Task: estimate the transition-state theory on rev-vdW-DF2//r2SCAN+rVV10 result for the reaction PH3(g) + H* → PH2* + H2(g) (exchange with a surface group; the two bonds swap partners) at a surface Si atom on hydrogen-passivated silicon (111) surface (lateral cell area of 1.15 nm²) (remark: not checked against measurements).
Answer: log10 of the rate of crossing the barrier in s⁻¹ (from the gas at 1 Torr, per free site, 400 °C) -10.8, log10 of the rate of crossing the barrier in s⁻¹ (from the gas at 1 Torr, per free site, 600 °C) -7.6, log10 of the rate of crossing the barrier in s⁻¹ (from the gas at 1 Torr, per free site, 800 °C) -5.5 and log10 of the rate of crossing the barrier in s⁻¹ (from the gas at 1 Torr, per free site, 1000 °C) -4.0

Task: estimate the transition-state theory on ωB97M-V//r2SCAN+rVV10 with a CCSD(T) cluster correction result for the reaction GeH2(g) + Cl* → GeH2Cl* (insertion in a surface bond) at a surface Ge atom next to Si on Cl-covered Si(001)-2×1 (2.36 nm² cell) (remark: not checked against measurements; a barrierless path may exist).
Answer: log10 of the rate of crossing the barrier in s⁻¹ (from the gas at 1 Torr, per free site, 400 °C) 2.8, log10 of the rate of crossing the barrier in s⁻¹ (from the gas at 1 Torr, per free site, 600 °C) 2.6, log10 of the rate of crossing the barrier in s⁻¹ (from the gas at 1 Torr, per free site, 800 °C) 2.5, log10 of the rate of crossing the barrier in s⁻¹ (from the gas at 1 Torr, per free site, 1000 °C) 2.5, log10 of the rate constant of crossing the barrier in s⁻¹ (from the adsorbed state, 400 °C) 11.2 and log10 of the rate constant of crossing the barrier in s⁻¹ (from the adsorbed state, 600 °C) 11.5

Q: What does transition-state theory on HSE06-D3(BJ)//r2SCAN+rVV10 give for the etch step (*O)Si(OH)3 + HF(g) → *OH + SiF(OH)3(g) (HF breaking the last Si-O back bond; once the site has reacted with 2 H2O) on amorphous SiO$_{2}$ surface with a coverage of 4.1 OH/nm² (Si center with Si-O distances of 1.61, 1.61, 1.63 and 1.65 Å before reaction, 1.63 Å bond cleaved, 1.45 nm² simulation cell) (remark: r2SCAN+rVV10 missed its lab check on barriers; one patch of a glass that a learned potential made; one site of one small amorphous model; the surface is metastable, as it has a lower form)?
A: The log10 of the rate of crossing the barrier in s⁻¹ (from the gas at 1 Torr, per free site, 250 °C) is -7.1, the log10 of the rate of crossing the barrier in s⁻¹ (from the gas at 1 Torr, per free site, 600 °C) is -3.4, the log10 of the rate constant of crossing the barrier in s⁻¹ (from the adsorbed state, 25 °C) is -14.2, the log10 of the rate constant of crossing the barrier in s⁻¹ (from the adsorbed state, 250 °C) is -3.1 and the log10 of the rate constant of crossing the barrier in s⁻¹ (from the adsorbed state, 600 °C) is 2.8.

Q: What does transition-state theory on HSE06-D3(BJ)//r2SCAN+rVV10 with a ωB97M-V cluster correction give for the etch step (*Ge)2(*GeH)GeF + HF(g) → (*Ge)(*GeH)GeF2 + *GeH (HF breaking the Ge-Ge back bond) on Ge(100)-(2×1):H with one H per dimer atom (1.28 nm² slab model) (remark: r2SCAN+rVV10 missed its lab check on barriers)?
A: The log10 of the rate of crossing the barrier in s⁻¹ (from the gas at 1 Torr, per free site, 25 °C) is -20.0, the log10 of the rate of crossing the barrier in s⁻¹ (from the gas at 1 Torr, per free site, 250 °C) is -10.2, the log10 of the rate of crossing the barrier in s⁻¹ (from the gas at 1 Torr, per free site, 600 °C) is -4.9, the log10 of the rate constant of crossing the barrier in s⁻¹ (from the adsorbed state, 25 °C) is -18.2, the log10 of the rate constant of crossing the barrier in s⁻¹ (from the adsorbed state, 250 °C) is -5.1 and the log10 of the rate constant of crossing the barrier in s⁻¹ (from the adsorbed state, 600 °C) is 1.8.